In the lab, GaAs (F-43m) shows a hole mass of 0.48 m_e (zincblende, 298 K).
Task: estimate the DFT (PBEsol) result for cubic gallium(III) arsenide.
Answer: hole effective mass (harmonic mean over directions) 0.066 m₀

Task: estimate the DFT (LDA) result for alpha-beryllium bromide.
Answer: hole effective mass (harmonic mean over directions) 2.631 m₀

Task: estimate the PBEsol+D3 result for Ag3Cu3N2 in P-4m2.
Answer: hole effective mass (harmonic mean over directions) 0.249 m₀

Task: estimate the r²SCAN+D3(BJ) result for arsenic(III) iodide (AsI3) in #148 (uniaxially strained by -1% along [1-100]) (remark: doubtful).
Answer: hole effective mass (harmonic mean over directions) 1.360 m₀